Simulation summary

At the DFT-r2SCAN level, Ir2CrAl [P4/mmm] shows a formation enthalpy of -0.62 eV atom⁻¹.

According to DFT-r2SCAN, Ti4Pd2Pt3 [C2/m] has a D(EF) with spin-orbit interaction of 0.63 per eV per atom.

According to DFT-r2SCAN, orthorhombic Sn4IrNiCa2 [Amm2] has an interband part of Im ε(ω) at a photon energy of 3 eV of 14 and an interband part of Im ε(ω) at a photon energy of 5 eV of 8.5.

According to r2SCAN+rVV10, monoclinic SnCrRbSe4 [Pm] has a magnitude of the Cr spin magnetic moment with spin-orbit coupling of 2.91 μ_B.